First-principles data

AlAsS$_{3}$ (space group C2/m)
functional: r²SCAN+rVV10
magnetization M: 0.0 μ_B/atom

Ti4Ir2B3C2 (space group P-3m1), no spin
functional: DFT (r2SCAN)
E$_{f}$: -0.8 eV per atom